Calculated properties

compound & symmetry & method & remark & result \\
\hline
NbS$_5$Se$_5$Ti$_4$ & P3m1 & optB88-vdW & - & density of states within about 0.4 eV of the Fermi level 0.414 states/eV per atom \\
VTaO4 & F222 & N12 & not the ground state & density of states within about 0.4 eV of the Fermi level 0.585 states/eV per atom; largest spin moment on one atom 1.539 μB \\